When RbHoCl4 (space group P2/c) is calculated with r2SCAN meta-GGA (remark: 4f levels left out), the calculated electronic band gap is 5.75 eV.
We ran r2SCAN meta-GGA on LaRh4Sn12 (space group Im-3) and found that its calculated electronic band gap is 0.00 eV.